DFT results

Q: What does GGA-PBEsol give for Sr3Al2MoO9 (space group P-3m1, No. 164)?
A: The static relative permittivity is 26.3.

Task: estimate the PET-MAD-S 1.6 (machine-learned potential) result for Cd5ZnSSe5 (space group R3, No. 146).
Answer: stiffness matrix element C44 12.86 GPa, polycrystalline Poisson's ratio ν (Hill average) 0.359, polycrystalline P-wave velocity 3.685 km/s, aggregate shear-wave velocity V_S 1.726 km/s and Θ_D (elastic) 192.6 K

Task: estimate the LAK result for Sr2PtH4 (space group I4/mmm, No. 139).
Answer: enthalpy of formation -0.77 eV atom⁻¹

Q: What does r²SCAN give for Ga4NP2As (space group Pm, No. 6) (remark: without LO-TO splitting)?
A: The highest phonon wavenumber at q = 0 (without LO–TO splitting) is 557 1/cm.

Task: estimate the PBEsol+DMFT result for La2Ni3P4 (space group P-4m2, No. 115).
Answer: largest long-lived d-shell local moment in the paramagnetic state 0.051 μ_B, largest unscreened (instantaneous) d-shell local moment 0.991 μ_B and mass enhancement factor 1.166

Q: What does LAK give for Mg3ZnSe4 (space group R-3m, No. 166) (remark: doubtful: it includes the strain energy of another functional's geometry)?
A: The enthalpy of formation is -1.10 eV atom⁻¹.

Task: estimate the PET-OMat-S (machine-learned potential) result for FePt2Cd (space group P4/mmm).
Answer: modulus of rigidity (Hill average) 55.81 GPa, Young's modulus E in the Hill approximation 149.4 GPa, stiffness matrix element C11 227.5 GPa, stiffness matrix element C12 89.16 GPa, stiffness matrix element C13 134.3 GPa and stiffness matrix element C33 224.3 GPa

Q: What does PET-OMat-S (machine-learned potential) give for Al2ScZn (space group F-43m, No. 216)?
A: The lowest zone-center optical phonon frequency (negative if imaginary) is 149.8 1/cm.

Task: estimate the LDA result for MgCo5 (space group P-62m, No. 189) (same cell size and shape as MgRh5) (remark: doubtful: a control may not isolate what it is meant to, or may not be quite as described).
Answer: maximum site-projected spin moment 1.690 μ_B

Q: What does r²SCAN give for CdPb3Ga4O10 (space group P1, No. 1)?
A: The effective mass of electrons is 0.69 mₑ.

Q: What does EAM (force field) give for TaPtAl (space group F-43m, No. 216) (remark: without LO-TO splitting)?
A: The highest phonon wavenumber at q = 0 (without LO–TO splitting) is 197 1/cm.

Task: estimate the r²SCAN result for Cu2GeTe3 (copper germanium telluride) (space group Imm2, No. 44) ((010) plane strained biaxially by -1%).
Answer: lowest zone-center optical phonon frequency (negative if imaginary) 47.39 1/cm